Simulation summary

| Compound | Symmetry | Method | Result | experiment |
|---|---|---|---|---|
| ZnFe₆Ge | P-6m2 | r²SCAN | ε2^inter(3 eV) 14; ε2^inter(5 eV) 6.6 | - |
| Al₄Pd₂Sc₅ | Pbam | r²SCAN | Fermi-level density of states 0.60 per eV per atom | - |
| Ga₂Fe₃Si₃ | P-1 | r²SCAN | DOS effective mass md* of the conduction band 12 m0; NC (300 K) 1e+21 cm⁻³; separation between the lowest conduction band and the next one of the same spin 0.08 eV; valence-band hole effective mass 0.68 m0; valence band DOS mass 0.72 m0; effective valence band density of states (300 K) 1.5e+19 cm⁻³ | - |
| C₈H₆FKO₃ | P2₁/c | r²SCAN+rVV10 | avg. Bader vol. (K) 19.9 Å^3; avg. Bader vol. (H) 6.2 Å^3; avg. Bader vol. (C) 9.4 Å^3; avg. Bader vol. (O) 16.7 Å^3; avg. Bader vol. (F) 15.2 Å^3 | - |
| Ac2Hg3O6 | C2/m | r²SCAN shifted to the HSE06 gap | photon energy at which the direct absorption coefficient reaches 1 μm⁻¹ 4.34 eV; calculated absorption edge offset above Eg 0.57 eV; photon energy at which the direct absorption coefficient reaches 10 μm⁻¹ 4.82 eV; coefficient of direct absorption for 589 nm light 0.00 per μm; ideal solar cell efficiency for a 0.5 μm thick absorber with direct absorption only 0.0 % | - |
| monoclinic Ga2S3 | Cc | r²SCAN shifted to the HSE06 gap | long-wavelength refractive index 2.36; optical dielectric constant 5.57; n(589 nm) 2.47; optical birefringence (λ → ∞) 0.006; Δn at 589 nm 0.008; Abbe no. 16 | size of the birefringence = 0.0239 (β, monoclinic, single crystal); Ga2S3 (γ, F-43m): electronic permittivity = 5.8 (298 K, infrared reflectivity) |
| Ti3CoIr2 | P4/mmm | r²SCAN | Ti 3d orbital occupancy per atom 2.9; occupied Ti 3d band centre relative to EF -2.73 eV; Co 3d orbital occupancy per atom 7.8; occupied Co 3d band centre relative to EF -2.73 eV; Ir 5d orbital occupancy per atom 8.0; occupied Ir 5d band centre relative to EF -3.80 eV | - |
| Rh₂SrP₂ | P3₂21 | r²SCAN | mh* (ab plane) 1.3 m0; effective mass of holes in the c direction 0.49 m0 | - |
| RhK₂Br₂Cl₄ | I4/mmm | HSE | calculated minimum vertical gap between the valence and conduction bands 0.59 eV | - |
| Zn₄CuHf | P4/mmm | r²SCAN | Fermi-level density of states 0.34 per eV per atom | - |
| InZnScY | F-43m | r²SCAN | modulus of rigidity (G) 37.1 GPa; elastic modulus (E) 94.7 GPa; Poisson coefficient 0.27; calculated density 5.77 g/cm³; inverse volume compressibility 70.2 GPa; universal anisotropy index (5G_V/GR + KV/KR − 6) 2.0 | - |
| Ga₁₆Ru₇Zr₆ | Fm-3m | r²SCAN | partial DOS of Zr 4d states at EF per eV and Zr atom 0.77; partial DOS of Ru 4d states at EF per eV and Ru atom 0.55; partial DOS of Ga 4s states at EF per eV and Ga atom 0.045; partial DOS of Ga 4p states at EF per eV and Ga atom 0.16 | - |
| Pt₃Rh₂Nb₃ | Pmmm | r²SCAN | mean atomic volume 16 A^3/atom | - |
| CuF₂ | Cmmm | r²SCAN | in-plane conduction-band effective mass 1.4 m0; DOS effective mass md* of the conduction band 2.9 m0; NC (300 K) 1.2e+20 cm⁻³; valence-band hole effective mass 3.8 m0; in-plane mh* 4.0 m0; valence band DOS mass 3.9 m0 | - |
| SnThTl₂S₄ | P2/m | r²SCAN+rVV10 | electric field gradient Vzz at Th 18.6 ×10²¹ V/m²; EFG asymmetry (Th) 0.61; magnitude of CQ(Th) 1397 MHz; highest Th NQR frequency 395 MHz; electric field gradient Vzz at Sn 2.70 ×10²¹ V/m²; EFG asymmetry (Sn) 0.42 | - |
| Ir₃Ge₄ | C2/m | r²SCAN | bulk modulus B0 146 GPa | - |